Task: estimate the vdW-DF-cx result for a neutral Rh vacancy defect (VRh) in hexagonal B1 Rh6 Sn4 in P6<sub>3</sub>/mmc (relative to the pure elements, supercell of 44 atoms) (remark: doubtful: it includes the strain energy of another functional's geometry).
Answer: defect formation energy 1.31 eV

Task: estimate the r2SCAN+SOC result for cubic Pd3 Te4 in Fd-3m.
Answer: density of states within about 0.4 eV of the Fermi level 0.542 states/eV per atom

Q: What does HSE06 give for a neutral In-on-Pd antisite (InPd) in tetragonal Hf1 In3 Pd4 in I4/mmm (relative to the pure elements, supercell of 32 atoms) (remark: doubtful: it includes the strain energy of another functional's geometry)?
A: The defect formation energy is 2.60 eV.

Task: estimate the PBEsol result for the cubic CmPd<sub>3</sub>(111) surface in Pm-3m (t<sub>film</sub> = 9.4 Å) (remark: not the ground state).
Answer: net moment 1.75 μB/atom

Task: estimate the r2SCAN result for the monoclinic Ag2 Au3 Pt2(001) surface in C2/m (t<sub>film</sub> = 17.0 Å).
Answer: density of states within about 0.2 eV of the Fermi level 0.443 states/eV per atom

Q: What does LDA give for monoclinic Ca2 In1 Pd2 in C2/c?
A: The density of states within about 0.4 eV of the Fermi level is 0.439 states/eV per atom.

Q: What does PBEsol+D3 give for I substituting for Cl in AgBi2Se3Cl in P21/m (1 in 4) (remark: doubtful: it includes the strain energy of another functional's geometry)?
A: The substitution energy is 0.78 eV.

Task: estimate the rSCAN result for the tetragonal As1 O8 V1 Y2(100) surface in I-4m2 (t<sub>film</sub> = 3.5 Å).
Answer: ionization energy 7.49 eV

Q: What does N12-SX give for HgZn2S3 in Imm2?
A: The theoretical smallest direct gap is 2.111 eV.

Q: What does HSE06 give for the rhombohedral Co4 Ga3 Zn1(10-10) surface in R-3m (t<sub>film</sub> = 4.6 Å)?
A: The density of states within about 0.2 eV of the Fermi level is 0.251 states/eV per atom, the spin polarisation near the Fermi level is 44.02 % and the largest spin moment on one atom is 2.033 μB.

Task: estimate the PBEsol result for the orthorhombic Co3 Ir1 Ru1(010) surface in Imm2 (t<sub>film</sub> = 5.3 Å).
Answer: net moment 0.83 μB/atom

Q: What does MS1 give for a neutral H interstitial in Pt2NiZn in P4/mmm (32-atom cell, from the pure elements) (remark: doubtful: it includes the strain energy of another functional's geometry)?
A: The defect formation energy is -0.53 eV.

Q: What does PBEsol+D3(BJ) give for orthorhombic Ba1 La1 Si2 in Cmcm (remark: doubtful: it includes the strain energy of another functional's geometry)?
A: The energy of formation is -0.65 eV/atom.

Task: estimate the r2SCAN result for orthorhombic Ba6 Hg2 In3 Zn1 in Immm.
Answer: volume 37.3 Å³/atom

Q: What does PET-OMat-S+D3(BJ) (machine-learned potential) give for Te replacing Cl (TeCl) (2-fold site) in monoclinic Cl3 I1 Nb1 in C2/m (1 out of 18)?
A: The substitution energy is 2.13 eV.

Q: What does r2SCAN give for Zn replacing Ga (ZnGa) in hexagonal YGaO<sub>3</sub> in P6<sub>3</sub>cm (1 out of 6)?
A: The lattice constant a is 6.078 Å, the lattice constant c is 11.58 Å, the mean distance from the doped site to its 5 nearest neighbours is 2.033 Å and the change in volume per atom is 0.530 %.

Q: What does PBEsol give for Sn substituting for Nb in Ti2NbB4 in Immm (1 in 5)?
A: The substitution energy is 6.12 eV.

Q: What does HSE06 give for a neutral Cu interstitial defect (Cu<sub>i</sub>) in orthorhombic O1 S1 Y1 in Cmce (relative to the pure elements, supercell of 36 atoms) (remark: doubtful: it includes the strain energy of another functional's geometry)?
A: The defect formation energy is 3.43 eV.

Q: What does PBEsol+D3(BJ) give for the (110) surface of Zn2OSe in I-42d (5.4 Å film) (remark: doubtful: it includes the strain energy of another functional's geometry)?
A: The surface energy is 0.98 J/m2.

Q: What does r2SCAN+D3(BJ)-ATM give for a neutral Sc vacancy (site 2 of 4) in Sc7GaN8 in C2/m (32-atom cell, from the pure elements)?
A: The defect formation energy is 10.34 eV.

Task: estimate the r2SCAN+D3(BJ) result for a neutral Ti vacancy defect (VTi) in tetragonal C5 Si4 Ti1 in I-4 (40 atoms/cell).
Answer: net spin moment of the cell 4 μB and largest spin moment on one atom 0.502 μB

Q: What does GAM give for the (10-10) surface of Cu7Zn2 in P-62m (12.0 Å film)?
A: The density of states within about 0.2 eV of the Fermi level is 0.347 states/eV per atom.

Q: What does BLYP give for monoclinic Mo1 Ni4 Si4 Ti3 in Pm?
A: The density of states within about 0.4 eV of the Fermi level is 0.635 states/eV per atom.

Q: What does rVV10 give for a neutral I vacancy in ZrIBr2 in Cmcm (32-atom cell) (remark: doubtful: the cells may differ in a second way, such as a distortion that only some of them made, so their differences needn't come from the stated change)?
A: The density of states within about 0.4 eV of the Fermi level is 0.693 states/eV per atom.